ordered ZnS0.5Se0.5 (P3m1, trigonal), (11-20) facet, 9.9 Å thick layer by r2SCAN -> electron affinity χ 3.4 eV
GaSe (P-6m2), sheet, 1 layer by PBE+D3(BJ) -> electron affinity χ 3.8 eV [lab value: GaSe (phase not stated): electron affinity = 3.35 eV]
AlGaO3 (R-3, rhombohedral), (0001) facet, 13.3 Å thick layer by PBEsol -> electron affinity χ 2.9 eV
HfSnS4 (Imma, orthorhombic), (110) facet, 10.2 Å thick layer by PBE -> electron affinity χ 5.0 eV
InGaAsSb (Pmm2), (100) surface, 10.9 Å film by LDA -> electron affinity χ 4.4 eV
NiPO3 (C2/m, monoclinic), 2D sheet, 2L by PBE+U (remark: not the ground state) -> electron affinity χ 5.2 eV
ordered Sc2Se0.5S2.5, neutral sulfur vacancy (site 1 of 5) in a sheet, 30-site supercell by optB88-vdW (remark: doubtful) -> electron affinity χ 5.3 eV
HfZrTiSe6 (R3, rhombohedral), 2D sheet, 1L by PBE+D3(BJ) -> electron affinity χ 5.2 eV
monoclinic InTaO4, (001) facet, 5.2 Å thick layer by optB88-vdW -> electron affinity χ 4.2 eV
γ-SnF2 (P41212), (001) surface, 10.2 Å film by PBE0@PBE -> electron affinity χ 2.0 eV
InN (F-43m), (110) surface, 10.6 Å film by HSE06 -> electron affinity χ 4.8 eV [lab value: InN (P63mc): electron affinity = 5.8 eV (approximate value)]
cinnabar CdTe (P3121, trigonal), (10-10) facet, 9.1 Å thick layer by PBE+D3(BJ) -> electron affinity χ 4.3 eV [lab value: CdTe (cubic, F-43m): electron affinity = 4.28 eV]
ordered Sc0.5In0.5N (P4/mmm, tetragonal), (110) facet, 11.4 Å thick layer by PBE -> electron affinity χ 3.7 eV
Cd2ZnSeTe2 (Imm2, orthorhombic), (010) facet, 4.3 Å thick layer by PBE -> electron affinity χ 3.3 eV
rutile TiO2 (P42/mnm, tetragonal), (101) facet, 5.0 Å thick layer by PBEsol -> electron affinity χ 4.4 eV [lab value: TiO2 (rutile, P42/mnm): electron affinity = 3.9 eV (approximate)]
Ta2O5 (Pmmn, orthorhombic), (010) facet, 6.6 Å thick layer by PBEsol -> electron affinity χ 4.0 eV [lab value: Ta2O5 (phase not stated): electron affinity = 3.3 eV]